Calculated properties

formula & space group & theory & remark & ΔE$_f$ [eV atom⁻¹] \\
\hline
Li2InAlSe4 & I-42m & mBEEF & doubtful: it includes the strain energy of another functional's geometry & -1.12 \\
LaAu4 & I4/mmm & PBEsol & - & -0.55 \\
Sn$_2$C$_3$ & I$\bar{4}$m2, tetragonal & PBEsol & - & 1.20 \\
CsKNa$_2$Se$_2$ & P4mm, tetragonal & PBEsol+D3(BJ) & doubtful: it includes the strain energy of another functional's geometry & -1.13 \\
Ag$_2$LiSb & P6$_3$/mmc, hexagonal & r2SCAN & - & -0.19 \\
ordered Li$_{0.25}$Na$_{0.75}$I & I$\bar{4}$2m, tetragonal & r2SCAN+rVV10 & - & -1.56 \\
Nb$_2$VW & Fm$\bar{3}$m, cubic & HSE06 & - & 0.02 \\
Nb$_2$Ga$_3$Pd$_3$ & C222, orthorhombic & PBEsol & - & -0.33 \\